First-principles data

r2SCAN meta-GGA run on wurtzite AlN (space group P63mc), Sc on Al's site next to Ti on Al's site finished: E_bind for Sc_Al⁰ + Ti_Al⁺¹ ⇌ (Sc_Al-Ti_Al)⁺¹ (energy cost of separating the pair) = 0.07 eV, E_bind for Sc_Al⁰ + Ti_Al⁰ ⇌ (Sc_Al-Ti_Al)⁰ (energy cost of separating the pair) = 0.14 eV, E_bind for Sc_Al⁰ + Ti_Al⁻¹ ⇌ (Sc_Al-Ti_Al)⁻¹ (energy cost of separating the pair) = 0.37 eV
HSE06 hybrid DFT run on monoclinic hafnia, Vac_Hf–Vac_O (remark: v_Hf–v_O(-4) may not be converged; v_Hf(-4) may not be converged) finished: E_bind for Vac_Hf⁻⁴ + Vac_O⁰ ⇌ (Vac_Hf-Vac_O)⁻⁴ (energy cost of separating the pair) = 0.32 eV
HSE06 hybrid DFT run on A-lanthana, Ge_La–Hᵢ (remark: some electrons of Ge_La–H_i(-3) may be the host's own; the host may rearrange around Ge_La–H_i(-3)) finished: E_bind for Ge_La⁻² + Hᵢ⁻¹ ⇌ (Ge_La-Hᵢ)⁻³ (energy cost of separating the pair) = -0.23 eV
r2SCAN meta-GGA run on monoclinic zirconium dioxide, Ca_Zr–Cl_O (remark: the host may rearrange around Ca_Zr–Cl_O(+1); the host may rearrange around Ca_Zr(0)) finished: E_bind for Ca_Zr⁰ + Cl_O⁺¹ ⇌ (Ca_Zr-Cl_O)⁺¹ (energy cost of separating the pair) = 0.91 eV
HSE06 hybrid DFT run on beta-gallium(III) oxide, N_O–Ti_Ga (remark: N_O–Ti_Ga(+5) may not be converged; the host may rearrange around N_O–Ti_Ga(+5)) finished: E_bind for N_O⁺⁴ + Ti_Ga⁺¹ ⇌ (N_O-Ti_Ga)⁺⁵ (energy cost of separating the pair) = -1.96 eV
HSE06 hybrid DFT run on wurtzite GaN (space group P63mc), C on N's site next to Cd on Ga's site finished: E_bind for Fermi energy at mid-gap (energy cost of separating the pair) = -0.21 eV, E_bind for Fermi energy at the conduction band edge (energy cost of separating the pair) = -0.85 eV, E_bind for neutral pair from neutral constituents (energy cost of separating the pair) = 0.86 eV
HSE06 hybrid DFT run on gallium(III) arsenide (GaAs), C_As–Mg_Ga finished: E_bind for C_As⁻¹ + Mg_Ga⁻¹ ⇌ (C_As-Mg_Ga)⁻² (energy cost of separating the pair) = -0.14 eV
HSE06 hybrid DFT run on CuAu-type In₀.₅Ga₀.₅As, Vac_As–Vac_Ga, ordered alloy (remark: v_Ga can rearrange into a lower defect) finished: E_bind for Vac_As⁺¹ + Vac_Ga⁻¹ ⇌ (Vac_As-Vac_Ga)⁰ (energy cost of separating the pair) = 1.81 eV, E_bind for Vac_As⁺¹ + Vac_Ga⁻³ ⇌ (Vac_As-Vac_Ga)⁻² (energy cost of separating the pair) = 1.79 eV
HSE06 hybrid DFT run on cubic indium(III) oxide, Ge_In–Fᵢ (remark: Ge_In–F_i can rearrange into a lower defect; F_i can rearrange into a lower defect) finished: E_bind for Fermi energy at mid-gap (energy cost of separating the pair) = 0.63 eV, E_bind for Fermi energy at the conduction band edge (energy cost of separating the pair) = 0.63 eV, E_bind for neutral pair from neutral constituents (energy cost of separating the pair) = 2.24 eV
PBE0 run on low quartz (silicon dioxide), C_O–Kᵢ finished: E_bind for C_O⁰ + Kᵢ⁺¹ ⇌ (C_O-Kᵢ)⁺¹ (energy cost of separating the pair) = 0.22 eV, E_bind for C_O⁻¹ + Kᵢ⁺¹ ⇌ (C_O-Kᵢ)⁰ (energy cost of separating the pair) = 1.92 eV, E_bind for C_O⁻² + Kᵢ⁺¹ ⇌ (C_O-Kᵢ)⁻¹ (energy cost of separating the pair) = 3.41 eV
HSE06 hybrid DFT run on gallium(III) phosphide (GaP), O_P–Vac_P (remark: O_P–v_P(-2) can rearrange into a lower defect; O_P–v_P can rearrange into a lower defect; v_P can rearrange into a lower defect) finished: E_bind for O_P⁻¹ + Vac_P⁻¹ ⇌ (O_P-Vac_P)⁻² (energy cost of separating the pair) = 0.66 eV
r2SCAN meta-GGA run on corundum (aluminum oxide), C_Al–Vac_O (remark: C_Al–v_O(+3) may not be converged; C_Al–v_O can rearrange into a lower defect) finished: E_bind for C_Al⁺¹ + Vac_O⁺² ⇌ (C_Al-Vac_O)⁺³ (energy cost of separating the pair) = 0.49 eV
HSE06 hybrid DFT run on diamond cubic Si (space group Fd-3m), Au on Si's site next to interstitial Fe finished: E_bind for Fermi energy at the valence band edge (energy cost of separating the pair) = 0.62 eV, E_bind for Fermi energy at mid-gap (energy cost of separating the pair) = 0.95 eV, E_bind for Fermi energy at the conduction band edge (energy cost of separating the pair) = 1.02 eV, E_bind for neutral pair from neutral constituents (energy cost of separating the pair) = 1.11 eV
HSE06 hybrid DFT run on zinc(II) oxide (ZnO), Cl_O–Sn_Zn finished: E_bind for Cl_O⁺¹ + Sn_Zn⁺² ⇌ (Cl_O-Sn_Zn)⁺³ (energy cost of separating the pair) = -1.22 eV, E_bind for Cl_O⁺¹ + Sn_Zn⁺¹ + e⁻ ⇌ (Cl_O-Sn_Zn)⁺¹ (energy cost of separating the pair) = -0.42 eV
PBE0 run on boron nitride (BN) (space group F4̄3m), S_N–Vac_N (remark: S_N–v_N(0) can rearrange into a lower defect; S_N–v_N can rearrange into a lower defect; v_N can rearrange into a lower defect) finished: E_bind for S_N⁺¹ + Vac_N⁻¹ ⇌ (S_N-Vac_N)⁰ (energy cost of separating the pair) = 2.29 eV
HSE06 hybrid DFT run on 4H-silicon carbide, B_C–Fᵢ finished: E_bind for Fermi energy at mid-gap (energy cost of separating the pair) = 0.73 eV, E_bind for Fermi energy at the conduction band edge (energy cost of separating the pair) = -0.51 eV, E_bind for neutral pair from neutral constituents (energy cost of separating the pair) = 3.27 eV